Computed values

At the r2SCAN+U level, CrCsF3 in P4/mbm, #127 shows a net moment of 0.00 μB/atom. According to r2SCAN+U, MnReI2Cl4 in C2 has a largest atomic moment of 4.48 μB, a magnetisation of 0.00 T and a lead of parallel spins over the best other order of -12 meV per magnetic atom. At the r2SCAN+rVV10 level, HgTlBr3 in Pnma, #62 shows a shear modulus of 8 GPa and a Young's modulus of 20 GPa. According to r2SCAN, Cr3Cu2SbS8 in R-3m, #166 has a density of 4.36 g/cm³, an energy above competing phases of -23 meV/atom, a cohesive energy of 3.94 eV/atom and a states at Fermi level of 0.03 per eV per atom. At the r2SCAN level, Nb3C2 in P-3m1 shows a net moment of 0.00 μB/atom. According to PBE, TaK3Te4 in R3c, #161 has a volume of 40.8 Å³/atom. According to r2SCAN fit to orders, TaRuNa2O6 in P21/c, #14 (transition: Néel) has a mean-field Néel temperature by the fit to orders of 634 K, a Curie-Weiss temperature by the fit to orders of -841 K, a magnon bandwidth by the fit to orders of 122 meV and a magnon speed by the fit to orders of 42.3 km/s. At the r2SCAN+U level, CoKCl4 in F222, #22 shows a volume of 45.7 Å³/atom.